DFT results

crystal & space group & case & theory & lattice parameter a [Å] & average bond length at the dopant site (8 nearest neighbors) [Å] & relative change in mean atomic volume [%] \\
\hline
ZnPb & Pm-3m & Mg substituting for Zn, 1 in 16 & DFT (r2SCAN) & 3.618 & 3.244 & 0.637 \\